First-principles data

Task: estimate the GFN1-xTB (tight binding) result for Ge3Sn2Si3 (space group Cm).
Answer: ΔE_mix vs. Cm Ge₃Si₅ and Cm Ge₃Sn₅ -14.60 meV atom⁻¹